Calculated properties

Compound & System & Theory & Remark & Result \\
\hline
amorphous Al2O3 with 7.2 F per nm² & reaction RuCp2 → Ru(C5H5)* + C5H5* (RuCp2 = bis(cyclopentadienyl)ruthenium), 1.11 nm² cell & HSE06-D3(BJ)//r2SCAN+rVV10 & r2SCAN+rVV10 missed its lab check on barriers; a lower path may exist; a structure isn't fully relaxed; one patch of a glass that a learned potential made; the slab has a lower form & activation energy from the adsorbed state 3.34 eV; saddle-point energy relative to the isolated reactants 2.25 eV \\
TiN(111), with a full layer of O in the places of the next N, and H on one O in three, carrying the product of Ru(chd)(CO)3 → Ru(chd)(CO)2* + CO & H2 adsorbed, A = 0.93 nm², P = 10 Pa & transition-state theory on optB88-vdW//r2SCAN+rVV10 & not checked against measurements & common logarithm of the fraction of sites occupied by the intact molecule at equilibrium at 250 °C, disregarding reactions -7.2 \\
germanium (100) surface, 2×1 dimer reconstruction, with one hydrogen atom on each dimer atom & reaction Ge-H* + B2H6 → Ge-B2H5* + H2, A = 1.28 nm², P = 10 Pa & transition-state theory on rev-vdW-DF2//r2SCAN+rVV10 & this method missed its lab check on sticking probabilities; a higher saddle may lie on the way; other bonds change too; the saddle may be that of another motion & base-10 logarithm of the per-site net rate in s⁻¹ at 150 °C, assuming no competing reactions -11.4; base-10 logarithm of the per-site net rate in s⁻¹ at 250 °C, assuming no competing reactions -8.9; base-10 logarithm of the per-site net rate in s⁻¹ at 350 °C, assuming no competing reactions -7.2; base-10 logarithm of the per-site net rate in s⁻¹ at 450 °C, assuming no competing reactions -5.9 \\
Si(100)-(2×1), with one H on each dimer atom, carrying the product of Ru(PhEt)(Et-chd) → Ru(PhEt)* + Et-chd & reaction RuH(PhEt)* + H2 → RuH(H2)* + PhEt, A = 1.18 nm², P = 10 Pa & transition-state theory on r2SCAN+rVV10 & not checked against measurements; a lower path may exist; the precursor's own reaction is doubtful; the products lie above the transition state & activation energy of the reaction from the adsorbed state, from the local Arrhenius slope at 250 °C 1.27 eV; log10(ν / s⁻¹) of the reaction out of the adsorbed state at 250 °C 12.1; log10[k(250 °C)/s⁻¹] for the adsorbed precursor state reacting -0.2; log10 of the reactive sticking probability at 250 °C -13.8 \\
pristine Ru(0001) & reaction Ru(tmm)(CO)3 → C7H5O3Ru* + H* (by C-H scission; Ru(tmm)(CO)3 = tricarbonyl(trimethylenemethane)ruthenium) at a full inhibitor layer of hexafluoroacetylacetone (enol) (bound by Hhfac → C5HO2F6* + ½ H2; 2.5 per nm²), surface cell area 1.57 nm² & rev-vdW-DF2//r2SCAN+rVV10 & not checked against measurements; the inhibitors move aside, over an unknown barrier & saddle-point energy relative to the isolated reactants 1.20 eV; activation energy from the adsorbed state 1.56 eV; change in transition-state energy due to the inhibitor (inhibited − uninhibited, most favorable site on each) 4.23 eV; E(adsorbed products) − E(separated reactants) 0.65 eV \\
hydroxylated m-HfO$_2$($\bar{1}$11) (2.3 terminal OH/nm², 2.3 bridging OH/nm²) & reaction BuSH → SBu* + H* (by S-H scission; BuSH = butanethiol), A = 1.31 nm², P = 10 Pa & transition-state theory on optB88-vdW//r2SCAN+rVV10 & r2SCAN+rVV10 missed its lab check on sticking probabilities; with estimated vibrations & log10[k(250 °C)/s⁻¹] for the adsorbed precursor state reacting 11.8 \\
pristine Cu(111) & reaction RuO4 → RuO3* + O* at a full inhibitor layer of 1-octanethiol (bound by OctSH → C8H17S* + ½ H2; 6.1 per nm²), less one molecule per cell,, A = 1.48 nm², P = 10 Pa & transition-state theory on r2SCAN+rVV10 & not checked against measurements; an unconfirmed saddle; its electronic state is in doubt; the product can fall back, so it assumes a further step that takes 1 s; with estimated vibrations & base-10 logarithm of the per-site net rate in s⁻¹ at 150 °C, assuming no competing reactions -6.5; base-10 logarithm of the per-site net rate in s⁻¹ at 250 °C, assuming no competing reactions -5.1; base-10 logarithm of the per-site net rate in s⁻¹ at 350 °C, assuming no competing reactions -4.2 \\
amorphous Si2N2O with 1.7 NH2, 3.4 OH and 3.4 NH per nm² & reaction O-H* + Hf(NMe2)4 → O-Hf(NMe2)3* + HNMe2 (Hf(NMe2)4 = tetrakis(dimethylamido)hafnium) at a full inhibitor layer of (dimethylamino)trimethylsilane (bound by SiMe3(NMe2) + H* → SiC3H9* + C2H7N; 2.5 per nm²), less one molecule per cell,, 1.18 nm² cell & ωB97M-V//r2SCAN+rVV10 & not checked against measurements; its edge-sharing tetrahedra may be unusually reactive; one patch of a glass that a learned potential made; the slab has a lower form & saddle-point energy relative to the isolated reactants -0.45 eV; activation energy from the adsorbed state 0.49 eV; change in transition-state energy due to the inhibitor (inhibited − uninhibited, most favorable site on each) 1.25 eV; E(adsorbed products) − E(separated reactants) -1.73 eV; reaction energy from the separated reactants to the separated products -0.89 eV \\